r2SCAN ΔSCF on r2SCAN+rVV10 geometries run on α-cristobalite SiO2(101) with 4.9 single silanols per nm², Si atom (in C3H9OSi; bonded to O and 2 C, and to O of the surface) of the adsorbed product of the step O-SiMe3* + H2O2 → O-SiMe2(OMe)* + H2O (earlier: SiMe3(NMe2) binds at O-H and loses NMe2 as HNMe2), coverage 0.61 per nm² (remark: its lab check passed, but had no case like this; the product may have lower forms) finished: BE(Si 2p3/2) relative to E_vac of the surface prior to adsorption (single-line experimental calibration) = 107.33 eV, ΔBE(Si 2p3/2) vs. the substrate peak = -1.31 eV, initial-state term of ΔE_B(Si 2p3/2) relative to the substrate line = -1.19 eV, final-state contribution to the Si 2p3/2 core-level shift relative to the substrate peak = -0.12 eV
HSE06 ΔSCF on r2SCAN+rVV10 geometries run on Si(100)-(2×1):H with H–Si–Si–H dimers, surface Si atom (bonded to 3 Si, and to C of the adsorbate; level with the adsorbate-free surface's top heavy atom) beside reacted CH2 (turned into CH3 (with H from the slab, on Si)), surface coverage 0.85 nm⁻² (remark: other products may be lower) finished: BE(Si 2p3/2) relative to E_vac of the surface prior to adsorption (single-line experimental calibration) = 104.20 eV, ΔBE(Si 2p3/2) vs. the substrate peak = 0.29 eV